Computed values

one V atom on a substrate-free 1T-TiS2 single layer with an isolated S vacancy in the upper atomic plane of S, as adsorbed, bottom-side approach | r2SCAN+rVV10 (remark: this method missed its lab check) | vertical displacement from the sheet midplane, upward positive -2.53 Å
amorphous InGaZnO4 with 6.9 OH per nm², band of the O-H stretch of weakly hydrogen-bonded OH bonded to In and Zn (one mode per cell) at the reacting site after the step O-H* + O-SiH2(NEt2)* → (O)2SiH2* + HNEt2 (earlier: SiH2(NEt2)2 binds at O-H and loses NEt2 as HNEt2), 1.2 nm² cell | r2SCAN+rVV10 (remark: not checked against measurements; one small patch, and a learned potential made the glass; the product may have lower forms) | IR intensity per cell with the field normal to the surface 6.9 km/mol
aqueous-phase Si–H scission of SiH2(OH)-H by the HF2⁻ ion, 3 additional explicit H₂O, etchant at 1 mol L⁻¹, associative reaction path | ωB97M-V/SMD//B3LYP-D4 (remark: this method missed its lab check) | gas-phase ΔEel part of the activation Gibbs energy at 25 °C -46.7 kJ/mol | implicit-solvent correction to the activation free energy at 25 °C 51.2 kJ/mol | ΔZPVE term in ΔG‡ (25 °C) 4.3 kJ/mol | thermal correction to ΔH‡ at 25 °C (ZPE not included) -1.1 kJ/mol | entropic barrier −TΔS‡ at 25 °C 47.0 kJ/mol
wurtzite ZnO, aluminum–copper complex (AlZn–CuZn), charge +1, spin 1/2, about Cs symmetry, nucleus: Cu with 4 O at 1.92 to 2.18 Å, part of the defect and with the most spin | PBEsol on HSE06 geometries | net unpaired spin inside the atomic Voronoi polyhedron 0.580 electrons
cubic Y2O3 (No. 206), nitrogen–vacancy complex (NO–VO), charge 0, spin 1/2, about C1 symmetry, nucleus: Y with 5 O at 2.22 to 2.30 Å, with the most spin | HSE06 (remark: hardly checked against measurements for such a metal; the orbital term is left out, and may be large; the isotropic part lacks core polarization) | ⁸⁹Y isotropic hyperfine coupling constant -71.6 MHz | ⁸⁹Y dipolar hyperfine coupling constant T (A∥ = A_iso + 2T) -6.57 MHz
non-crystalline Ga-Zn oxide of metal composition Ga:Zn = 5:1, O atom (bonded to 3 Ga; 2.37 Å from the defect) at interstitial H (charge -1; as a hydroxyl; nearest metals Ga at 2.3 Å, Ga at 2.4 Å, Ga at 2.4 Å, Zn at 2.7 Å and Ga at 3.1 Å) | r2SCAN (remark: such values missed their lab check; a learned potential made the glass; metals trap two of the electrons; includes a lasting rearrangement of the glass) | ¹⁷O QCC (C_Q) 5.62 MHz | quadrupolar asymmetry parameter ηQ 0.19
aqueous conversion of [Mg(C4H5O6)(H2O)5]⁺ (octahedral, singlet, ligand bound by 1 carboxyl O, protonated at alcohol O ×2 and carboxyl O) to [Mg(C4H5O6)(H2O)4]⁺ (octahedral, singlet, ligand bound by 1 alcohol OH and 1 carboxyl O, protonated at alcohol O, carboxyl O and coordinated alcohol O), balanced by liquid water; ligand, in any protonation state: L-tartrate | r2SCAN-D4/SMD//B3LYP-D4 with no outer waters (remark: not checked against measurements) | standard Gibbs energy change (ΔG°, 25 °C) 0.5 kJ/mol
Mo substituting for Ru at the Σ3 (111)[1-10] symmetric tilt grain boundary in CsCl-type RuAl, 6.49 solute atoms per nm² | r2SCAN | shortest Mo–Ru interatomic distance 2.31 Å | shortest Mo–Al interatomic distance 2.64 Å | Mo solute Bader net charge -0.21 e | dilation normal to the GB plane relative to the clean GB 0.17 Å
amorphous Y2Si2O7, one Ar atom, at one cell's lowest site, centred 2.52 Å from the nearest atom of the undisturbed glass, closest contact Ar to O 2.70 Å | r2SCAN+rVV10 (remark: not checked against measurements; a learned potential made the glass) | solution energy (relative to the free gas, negative if bound) 0.43 eV | zero-point energy correction to the solution energy 0.03 eV
HfZrO4 (No. 7), magnesium–titanium complex (MgHf–TiHf), ferroelectric orthorhombic phase with alternating (001) planes of Hf and Zr, q = -2 | r2SCAN | net atomic charge from Bader analysis for one O atom 4.1 Å from the center of the defect -1.32 e
cubic InP (No. 216), indium antisite on the phosphorus site (InP), spin state with total moment 1 μB for defect charge -1 and 0 μB for defect charge -2 | r2SCAN (remark: one charge would lose its carrier to a band) | mass-weighted lattice relaxation ΔQ between the -1 and -2 charge states 3.22 amu^½ Å | peak atomic displacement for the -1/-2 charge-state pair 0.13 Å
gaseous MoCpCl2, name: dichloro(cyclopentadienyl)molybdenum | G0W0@ωB97X-D3(BJ)//ωB97X-D3(BJ) (remark: not checked against measurements) | negative of the energy of occupied level 19 relative to vacuum, counted from the highest, degenerate levels grouped 19.3 eV | negative of the energy of occupied level 20 relative to vacuum, counted from the highest, degenerate levels grouped 23.5 eV | negative of the energy of occupied level 21 relative to vacuum, counted from the highest, degenerate levels grouped 23.6 eV | negative of the energy of occupied level 22 relative to vacuum, counted from the highest, degenerate levels grouped 23.7 eV | negative of the energy of occupied level 23 relative to vacuum, counted from the highest, degenerate levels grouped 23.9 eV | negative of the energy of occupied level 24 relative to vacuum, counted from the highest, degenerate levels grouped 28.3 eV
MgO (Fm-3m), Na on Mg's site next to interstitial H, charge -1, spin 1/2, about C3v symmetry, nucleus: Na with 1 H at 1.84 Å and 6 O at 2.18 to 2.30 Å, part of the defect, 1.84 Å from the atom with the most spin | PBEsol on HSE06 geometries (remark: this charge is never the stable one) | sodium-23 electric quadrupole coupling constant eQV_zz/h -0.89 MHz | net unpaired spin inside the atomic Voronoi polyhedron 0.003 electrons
non-crystalline In-Ga oxide of metal composition In:Ga = 1:5, Ga atom (bonded to 5 O at 1.90 to 1.99 Å), sample 6, generated by quenching, no defect introduced | HSE06 on r2SCAN geometries (remark: such values missed their lab check; a learned potential made the glass; the sign means little, as η is near 1) | gallium-71 quadrupolar coupling C_Q -10.9 MHz
wurtzite BeO, carbon-for-beryllium substitution (CBe), 1E20 defects/cm3 of charge -2, C shifted off its lattice site (interstitial-like, adjacent vacancy), no phonon scattering by carriers, direction-averaged | PBEsol (partly with r2SCAN force constants) + T-matrix and Boltzmann transport (remark: the same calculation in r2SCAN missed its lab check on dopants that give free carriers; the defect's scattering is probably a little low) | LTC at 300 K with a 20 nm boundary MFP 36.3 W m⁻¹ K⁻¹ | LTC at 300 K with a 100 nm boundary MFP 65.5 W m⁻¹ K⁻¹ | LTC at 300 K with a 1000 nm boundary MFP 95.5 W m⁻¹ K⁻¹
bilayer of GaSe-type Ga2SSe (Se-Ga-Ga-S from the bottom) on GaS in AbbA CaaC stacking, stacking written from the bottom layer up, anion sites capitalized, lattice mismatch fully accommodated by strain | HSE06-D3(BJ) on r2SCAN+rVV10 geometries (remark: not checked against measurements) | potential step (top vacuum minus bottom vacuum) -199.1 mV